Computed values

indium phosphide, P_In–Be_In, charge +1, Cs symmetry, local vibrational mode: the highest of 14 found about its light atoms; r2SCAN (remark: further local modes may be missing; the cell may be too small); ω_harm: 509 1/cm; harmonic mode frequency ω (64-site supercell, Brillouin zone sampled at one point): 504 1/cm
an O vacancy with added 2 F near the interface of Si4O5N2 on Si(001), 0.6 Å into the Si from interface 2; r2SCAN (remark: one site in one model; shallow levels aren't counted); thermodynamically stable charge state across the entire band gap of Si: 0.00 e
bare GaP(110), etch step (*F)(*PH)GaF2 → the surface without it + GaF3(g) (GaF3 leaving; once the site has reacted with 3 HF), 1.25 nm² cell; HSE06-D3(BJ)//r2SCAN+rVV10 (remark: not checked against measurements; it's only for a move to another site; the saddle may be that of another motion); barrier height: 0.55 eV; Ea,rev (from the adsorbed products): 0.50 eV; overall activation energy with desorption included, taken as the largest climb from any state to a later one: 2.15 eV
Sn at the Σ3 (112)[1-10] symmetric tilt grain boundary in fcc Ir, 1.38 solute atoms per nm²; RPBE (remark: the same calculation in r2SCAN missed its lab check); lowest segregation energy E_seg,min with respect to the most stable solute site in bulk Ir (negative if bound): -0.58 eV